DFT results

1. 4H-SiC [P63mc], P on Si's site next to vanadium (V, which isn't a vacancy) on Si's site, in its lowest form at each charge: DFT-HSE06 (remark: the pair may not be bound; not checked against measurements) charge-state +2 relaxation volume, Fermi level pinned to the valence band edge -0.6 Å³, relaxation volume ΔV_rel of the +2 charge state, Fermi energy at the conduction band edge 0.2 Å³, slope of defect formation energy vs. (001) biaxial tensile strain, charge state +2, Fermi level at VBM -89 meV/%, strain derivative of the defect formation energy for uniaxial stress along [100] (tensile strain positive), charge state +2, E_F at the VBM, minimum over defect orientations -51 meV/%, formation energy change per unit tensile strain under [100] uniaxial stress, highest value over orientations, q = +2, E_F at the valence band maximum -23 meV/%
2. AlN with dual cation substitution by Be (25%) and Ti (25%) in the layered-hexagonal (h-BN-type) phase, layers held planar, zero external stress, random alloy modelled by one Al24Be12Ti12N48 SQS: r²SCAN+rVV10 average effective coordination number of Al 4.5, average bond distance of Al to its bonded neighbors 1.929 Å, average effective coordination number of Be 3.3, average bond distance of Be to its bonded neighbors 1.792 Å, average effective coordination number of Ti 4.5, average bond distance of Ti to its bonded neighbors 1.958 Å
3. zircon (ZrSiO4), H in an interstitial position (H_i), charge 0, spin 1/2, about C1 symmetry, nucleus: O with 1 Si at 1.61 Å and 2 Zr at 2.19 Å, 2.19 Å from the atom with the most spin: DFT-HSE06 (remark: this charge is never the stable one) ¹⁷O Fermi contact term 5.32 MHz, anisotropic part b of the ¹⁷O hyperfine interaction (A∥ = a_iso + 2b) -2.24 MHz, Voronoi spin population of the atom 0.046 electrons, spin-up minus spin-down s occupation in the atom's PAW sphere -0.001 electrons, atomic p spin population ρ_p (PAW sphere) 0.003 electrons
4. amorphous In-Ga-Zn oxide (In:Ga:Zn = 3:2:1), O atom (bonded to 3 In and 1 Zn; 2.66 Å from the defect) at an O vacancy holding one H (charge +1; as H on metal; the missing O was bonded to 1 Ga and 3 Zn; nearest metals Ga at 1.8 Å, Zn at 2.1 Å, Zn at 2.4 Å, Zn at 2.5 Å and In at 3.2 Å): HSE06 on r²SCAN geometries (remark: such values missed their lab check; a learned potential made the glass) ¹⁷O quadrupolar coupling constant C_Q -3.10 MHz
5. bare Ir(111) slab, Hf atom (bonded to 3 N and C, and to 2 Ir of the surface) of intact adsorbed HfCp(NMe2)3, 0.98 nm⁻² coverage: r²SCAN on r²SCAN+rVV10 geometries (remark: partly dissociated, with a bond stretched by over 18%) Q_Bader of Hf (ground state) 2.15 e, Bader charge on core-ionised Hf, counting the hole's positive charge 1.90 e, increase in the adsorbate's Bader electron population with the core hole (an overestimate of the charge transfer) 1.09
6. decomposition of adsorbed SiH2Cl2 to adsorbed SiH2Cl and adsorbed Cl on silicon-terminated Mo3Si(110) with 8.9 preadsorbed silicon atoms per square nanometer, supercell area of 1.35 nm²: harmonic transition-state theory on RPBE//rev-vdW-DF2 log10 k_b (s⁻¹ per site, unit coverages) at 300 °C 1.7, log₁₀ of the surface reaction probability per collision from the gas phase at 300 °C -12.4
7. hydroxylated monoclinic HfO2(001), with 7.6 bridging OH per nm², surface Hf atom (bonded to 6 O, and to O of the adsorbate; 1.1 Å below the adsorbate-free surface's top heavy atom) beside intact adsorbed H2O2, coverage 0.95 per nm²: HSE06 ΔSCF on r²SCAN+rVV10 geometries (remark: its lab check passed, but had no case like this; less sure for a transition metal in a compound) Hf 4f7/2 binding energy shift relative to the substrate peak 0.01 eV
8. tungsten semicarbide [#162], Cr in an interstitial position (Cr_i): PBEsol on r²SCAN geometries (remark: not checked against measurements) dissolution energy of Cr, referenced to bulk Cr 4.06 eV
9. trimethylsilylated α-cristobalite SiO2(101) (2.4 OSiMe3/nm², 2.4 OH/nm²), F atom (bonded to Si of the surface) of reacted SF4 (split into CH3F3S (with CH3 from the slab, with no bond to the surface) and F (on Si)), 0.61 nm⁻² coverage: PBEsol ΔSCF on r²SCAN+rVV10 geometries (remark: not checked against measurements; one of several forms of this termination; other products may be lower) E_B(F 1s) minus mean E_B of the 4 F bonded to S in gaseous SF4 -2.88 eV
10. an extra In atom in amorphous Ni50Ta50, relaxed from the largest voids, mean over sites: PBEsol on r²SCAN geometries (remark: not checked against measurements; a learned potential made the glass) E_sol (ref. bulk In) 1.07 eV, solution energy at the saddle point of the lowest-barrier hop, relative to bulk In 2.89 eV
11. O_i in a-In-Zn-O (In:Zn = 1:2), site mean, E_F set to the CBM, μ = ½E(O2): DFT-r2SCAN (remark: a learned potential made the glass; not checked against measurements, and a related check on crystals missed) formation energy at charge -2 -0.53 eV
12. GeO2 on Ge(001), O atom (bonded to 2 Ge at 1.74 to 1.76 Å with an angle of 151°; 3.0 Å from the defect's centre; 1.3 Å into the amorphous GeO2 from the interface) at an O vacancy (charge 0; 0.1 Å into the amorphous GeO2 from the interface) in a stack: PBEsol ΔSCF on HSE06 geometries (remark: atoms' shifts narrowly missed their lab check; one small model of the interface) O 1s binding energy shift with respect to the same atom without the defect -0.47 eV, O 1s initial-state shift referenced to the same atom without the defect -0.17 eV, final-state contribution to the O 1s core-level shift relative to the same atom without the defect -0.30 eV
13. H3PO4-mediated hydrolytic rupture of the Si-H bond in Si(OSiH3)(SiH3)2-H (aq), a cluster model of the native oxide on Si, explicit solvation by 3 further H2O, 1 mol dm⁻³ etchant, by an associative mechanism: LC-ωPBE-D3(BJ)/SMD//B3LYP-D4 (remark: this method missed its lab check; in ωB97M-V/SMD it lies below a neighboring minimum, so is no barrier from that side) Gibbs free energy of TS2 (2 H transfers) relative to the separated reactants at 25 °C 82.9 kJ/mol
14. HfZrO4 [Pc], vacancy of O next to a vacancy of Zr, on the O site with 2 Hf + 1 Zr neighbours at a mean 2.11 Å, net spin 0 μB at charge +2 and 1 μB at charge +1, in a metastable form at charge +2: DD-r²SCAN (remark: a lower electronic state was found; such values missed their lab check) vertical emission energy for radiative capture of an electron by the defect in charge state +2 0.80 eV
15. wurtzite CdSe (P63mc) with Cl on 6.25% of the Se sites (1.1×10²¹ cm⁻³), periodic array of neutral dopants, at the undoped r2SCAN+rVV10 lattice, no spin-orbit coupling: TASK on r²SCAN geometries (remark: the same calculation in HSE06 missed its lab check) rigid-band blue shift of the absorption edge of the undoped host at the same electron density 1.403 eV, optical effective mass of the undoped host in the rigid-band approximation at the same electron concentration 0.474 m_0, unscreened plasma frequency ħω_p (rigid-band model of the undoped host, same electron density) 1.79 eV
16. amorphous In-Zn-O with In:Zn = 5:1, In atom (bonded to 6 O and 1 H; to 6 O without the defect; 1.91 Å from the defect) at an O vacancy with one H 2.3 Å away (charge -1; as H on metal; the missing O was bonded to 1 In and 2 Zn; the metals nearest to the vacant site are Zn at 1.5 Å, Zn at 1.6 Å, In at 1.8 Å, In at 3.0 Å and In at 3.7 Å): LAK on r²SCAN geometries (remark: such values missed their lab check, which had only other elements; a learned potential made the glass; it may ionize in a larger cell; metals trap two of the electrons, and in HSE06 such forms are almost never as stable as charge +1; the sign means little, as η is near 1) ¹¹⁵In C_Q 218 MHz
17. amorphous HfO2 film on amorphous InGa3Zn2O8, O atom (bonded to 1 Ga at 1.86 Å, 1 Hf at 2.08 Å and 1 In at 2.12 Å; 2.1 Å from the defect's centre; 1.8 Å into the amorphous InGa3Zn2O8 from the interface) at a Ga vacancy with added 3 H (charge +3; spin moment 1 μB; 2.4 Å into the amorphous InGa3Zn2O8 from the interface) in a stack: PBEsol ΔSCF on HSE06 geometries (remark: atoms' shifts narrowly missed their lab check; one small model of the interface; the mean of any spin-split line; includes a wider rearrangement of the stack; an unsure alignment; atoms move off their sites) O 1s binding energy shift with respect to the same atom without the defect 0.64 eV
18. bare NiAl(110), ordered monolayer of the alcohol C12H26O (R-OH → RO* + ½ H2, R = dodecyl), 4.33 molecules per nm², 1 per cell: BEEF-vdW on rev-vdW-DF2 geometries (remark: not checked against measurements) reaction energy per molecule relative to the uncoated surface and gas-phase molecules (negative = favorable) -1.52 eV, bare-substrate work function 4.90 eV
19. reaction Ru(EtCp)(dmpd)* → Ru(CH3C(CH2)CHC(CH2)CH2)(EtCp)* + H* on Ru(10-15) precovered with 5.9 O per nm², 1.69 nm² cell, dmpd: 2,4-dimethylpentadienyl: rev-vdW-DF2 (remark: this method missed its lab check on clean surfaces' barriers; the layer rearranges into a higher form than its reference, and a lower one may exist; the search may have missed a lower arrangement of the layer) E_a from the adsorbed reactant 0.96 eV, E_TS relative to the gas-phase reactant -2.16 eV
20. TiSi2 [Fddd], free-standing 0.87 nm thick (111) film, with a the shortest axis and c the longest, 14 atomic layers, both faces Si-terminated and cut 0.28 Å above the next Si layer, with 4.4 N atoms/nm² adsorbed in an ordered layer on the top face, 300 K, current along [1-10], by projection on atomic spheres: DFT-r2SCAN ballistic conductance projected onto the N adsorbate, normalized to the total 3.8 %, G_layer/G_total (ballistic, layer 1 from the top, Si) 2.6 %, G_layer/G_total (ballistic, layer 2 from the top, Si) 2.8 %, G_layer/G_total (ballistic, layer 3 from the top, Si) 1.8 %, G_layer/G_total (ballistic, layer 4 from the top, Ti) 14.5 %, G_layer/G_total (ballistic, layer 5 from the top, Ti) 19.0 %
21. α-quartz germanium oxide, Al substitutional on Ge (AlGe), N↑ − N↓ equivalent to 1 μB at q = 0 and 0 μB at q = -1: HISS (remark: such values missed their lab check) vertical emission energy for radiative capture of an electron by the defect in charge state 0 3.15 eV, vertical photoionisation energy for electron release from charge state -1 6.05 eV, photon energy of vertical emission on hole capture at charge -1, if radiative 0.86 eV, vertical absorption energy for exciting a valence band electron to the defect at charge 0 3.76 eV
22. theta-aluminium oxide [#12], missing Al atom (VAl), at the Al site with 4 O neighbors (average distance 1.77 Å), spin moment 1 μB in the -2 charge state and 0 μB in the -3 charge state: DFT-HSE06 (remark: an unsure charge correction; such barriers missed their lab check, and real ones can be far lower) height of the crossing point above the initial-state minimum in the configuration coordinate diagram, electron capture at q = -2 1.28 eV, non-radiative electron-capture barrier by Marcus theory, starting from charge state -2 1.29 eV, Marcus barrier for valence-band hole capture by the -3 charge state 0.16 eV
23. interstitial hydrogen at the (11-22) twin boundary in TaN (WC structure type), areal solute density 1/0.84 nm⁻²: DFT-PBEsol (remark: not checked against measurements) interstitial segregation energy from bulk TaN at the lowest-energy segregation site (negative if exothermic) -1.48 eV
24. bare molybdenum (110) substrate, band of the up-and-down vibration of H bonded to three Mo (mixed with the in-plane vibration of H bonded to three Mo; one mode per cell) at the reacting site before the step Et* + H* → C2H6 (earlier: C2H6 dissociates at a bond to H), 1.1 nm² surface cell: r²SCAN+rVV10 (remark: such values missed their lab check in r2SCAN+rVV10) harmonic vibrational frequency 1143 cm^-1, harmonic frequency with H replaced by D 809 cm^-1